We ran DFT (PBE) on the neutral point defect N_i in TiCuAl4 (space group I-4m2, no. 119) (24-atom cell) and found that its mean density of states in a window of roughly ±0.4 eV centred on E_F is 0.457 states/eV per atom.

When Ru2TaNbO8 (space group Immm, no. 71) is calculated with DFT (r2SCAN) (remark: doubtful: it includes the strain energy of another functional's geometry), the E_f is -2.11 eV/atom.

We ran PET-MAD-S 1.6 (machine-learned potential) on Nb2SC (space group Imm2, no. 44) and found that its E_f is -0.80 eV/atom.

We ran rSCAN on ordered Hf0.5Zr2.5N2 (space group Pm, no. 6) and found that its mean density of states in a window of roughly ±0.4 eV centred on E_F is 0.419 states/eV per atom.

When the neutral point defect V_Cu in SrCu2Ge2 (space group I4/mmm, no. 139) (25-atom cell, from the pure elements) is calculated with PET-OMAD-S (machine-learned potential), the E_form is 0.85 eV.

When the point defect Ba_La in LaPt5 (space group P6/mmm, no. 191) (16.7% Ba) is calculated with DFT (r2SCAN), the cell parameter a is 5.445 Å, the lattice parameter c is 4.393 Å, the average of the 18 shortest interatomic distances from the doping site is 3.409 Å and the volume change per atom is 0.569 %.

We ran DFT (PBE) on the (100) surface of CoNiCu (space group I4mm) (4.9 Å film) and found that its net magnetization is 0.79 μB/atom.

We ran DFT (LDA) on the point defect Cu_Ag in AgAl (space group R-3m, no. 166) (1 in 16) and found that its mean density of states in a window of roughly ±0.4 eV centred on E_F is 0.333 states/eV per atom.

When alpha-LaC2 is calculated with DFT (PBEsol), the cell parameter a is 3.891 Å, the lattice parameter c is 6.528 Å, the density ρ is 5.476 g/cc, the mean nearest-neighbour distance is 1.736 Å and the minimum nearest-neighbour distance is 1.297 Å. In experiments on it, a = 3.935, c = 6.571 Å (α, tetragonal CaC2 type) and the density is 5290 kg/m³ (CaC2 type).

When a slab model of the (001) surface of WNbSi4 (about 12 Å thick, with Al for the outermost Si) is calculated with WC, the workfunction is 3.08 eV.

When the (010) surface of Au2O3 (space group Fdd2) (6.4 Å film) is calculated with HSE06@PBE, the calculated band gap is 1.04 eV.

When RbBiO3 (space group Pm-3m) is calculated with DFT (LDA), the calculated band gap is 0.00 eV.

When a two-dimensional crystal of TiPI (space group P3m1, no. 156) (3 layers) is calculated with DFT (PBE) (remark: doubtful), the workfunction is 3.69 eV.

We ran DFT (PBE) on the neutral point defect C_Si (site 1 of 2) in NbSi2C3 (space group P3m1, no. 156) (24-atom cell, from the pure elements) (remark: doubtful: it includes the strain energy of another functional's geometry) and found that its E_form is 3.47 eV.

When the (110) surface of Ta5As4 (space group I4/m) (6.9 Å film) is calculated with DFT (r2SCAN), the mean density of states in a window of roughly ±0.2 eV centred on E_F is 0.422 states/eV per atom.

When the neutral point defect V_Al (12-fold site) in ThCr4Al8 (space group I4/mmm, no. 139) (26-atom cell) is calculated with DFT (PBEsol), the mean radial displacement of the defect's first coordination shell (positive outward) is -0.025 Å and the maximum host-atom displacement Δr_max is 0.112 Å.